[r2SCANh] CuCd4O5 (I4/m): atomic volume = 12.2 Å³ per atom
[r2SCAN] tetragonal Mn2PtGe (P4/mmm, no. 123): atomic volume = 14.8 Å³ per atom
[r2SCAN] hexagonal FeCo3Ni2 (P-62m, no. 189): atomic volume = 10.8 Å³ per atom
[r2SCAN] Hf6Zr2C (Pmn21), no spin: atomic volume = 20.8 Å³ per atom
[r2SCAN] cubic Ta12Mn12C5 (F-43m, no. 216), non-spin-polarized: atomic volume = 12.7 Å³ per atom
[r2SCAN] cubic CaAgSe2 (Fd-3m, no. 227): atomic volume = 23.9 Å³ per atom
[r2SCAN] tetragonal CuIn3As2Se2 (P-4m2, no. 115): atomic volume = 26.6 Å³ per atom
[r2SCAN+rVV10] Bi2IrO7 (C2/c): atomic volume = 12.4 Å³ per atom